{"formula": "AuMgRbTe2", "sg": "Cmme, no. 67", "xc": "PET-OMAD-S (machine-learned potential)", "remark": "without LO-TO splitting", "highest Γ-point phonon frequency [cm⁻¹]": 281}
{"formula": "O9Sr3Ti2Zr", "sg": "P-3m1, no. 164", "xc": "rigid-ion Morse (force field)", "Hill shear modulus [GPa]": 92.40, "modulus of elasticity (Hill average) [GPa]": 234.7, "elastic stiffness constant C11 [GPa]": 297.7, "elastic stiffness constant C12 [GPa]": 110.1, "elastic stiffness constant C13 [GPa]": 102.3, "elastic stiffness constant C33 [GPa]": 307.2}